{"formula": "model Ru native oxide: disordered RuO2 overlayer on Ru(0001), 3.8 OH per nm²", "case": "reaction O-H* + HfCpCl3 → O-Hf(C5H5)Cl2* + HCl (HfCpCl3 = trichloro(cyclopentadienyl)hafnium), lateral cell area: 1.57 nm²", "xc": "RPBE//r²SCAN+rVV10", "remark": "not checked against measurements; its electronic state is in doubt; one patch of a glass that a learned potential made; other bonds change too", "reaction energy including product desorption, relative to the separated reactants [eV]": 1.26}